melt-quenched amorphous InGaZnO4 (quench rate 3 K/ps), O atom (bonded to 2 In, 1 Ga and 1 Zn; 3.96 Å from the defect) at interstitial H (charge +1; as a hydroxyl; nearest metals Zn at 2.3 Å, Ga at 2.4 Å, Zn at 2.4 Å, In at 2.6 Å and Zn at 2.7 Å) / r2SCAN (remark: such values missed their lab check; a learned potential made the glass; the sign means little, as η is near 1) / quadrupole coupling C_Q of ¹⁷O: -3.38 MHz / field-gradient asymmetry η: 0.95